Computed values

Within rev-vdW-DF2, the reaction Mo(CH2CHCH2)Cp(CO)2* → Mo(CH2CHCH2)(CO)2* + (Cp)* on Mo(110) precovered with 4.6 O per nm² (1.75 nm² cell) (remark: this method missed its lab check on clean surfaces' barriers; the barrier may be too high, as the path starts above the reactants' lowest state; DFT didn't follow the whole path) is found to have a transition-state energy relative to the adsorbed reactant of 2.22 eV.
Pt(CO)(ads) → Pt(ads) + CO(ads) on PtSi(011) (b < a < c), Si termination, Si precoverage 15.8 nm⁻² (1.58 nm² cell) was studied in r2SCAN+rVV10//rev-vdW-DF2 (remark: the same calculation in rev-vdW-DF2 missed its lab check on clean surfaces' barriers; the surface itself rearranges; the search may have missed a lower arrangement of the layer), where its transition-state energy relative to the adsorbed reactant equals 1.50 eV and its reverse barrier height, E_b,rev, from products at infinite separation on the surface equals 1.00 eV.
the reaction Ru(CH3CH(CH2)CH3)Cl(CO)3* → Ru(CH3C(CH2)CH3)Cl(CO)3* + H* on Al/Ru-terminated RuAl(110) was studied in RPBE//rev-vdW-DF2 (remark: a ligand is bound by another atom than usual), where its transition-state energy relative to the adsorbed reactant equals 1.64 eV.
Within optB88-vdW//rev-vdW-DF2, the reaction Mo((CH3)3CN)2(N(CH3)2)2* → Mo((CH3)3CN)2(CH3NCH2)(N(CH3)2)* + H* on Si-terminated tetragonal MoSi2(112) precovered with 3.6 I per nm² (1.65 nm² cell) (remark: the same calculation in rev-vdW-DF2 missed its lab check on clean surfaces' barriers) is found to have a transition-state energy relative to the adsorbed reactant of 1.73 eV.